{"compound": "uncovered (0001) face of ruthenium", "system": "surface Ru atom (bonded to H and 9 Ru, and to Si of the adsorbate; 0.1 Å above the adsorbate-free surface's top heavy atom; one of 2 alike) beside reacted SiH2Cl2 (split into Cl2Si (on Ru) and 2 × H (on Ru)), coverage 0.99 × 10¹⁴ cm⁻²", "method": "RPBE ΔSCF on r2SCAN+rVV10 geometries", "remark": "its lab check passed, but had no case like this; other products may be lower", "Ru 3d5/2 binding energy (referenced to the Fermi level, calibrated to one measured line) [eV]": 279.65, "XPS chemical shift of Ru 3d5/2 from the substrate component [eV]": -0.34}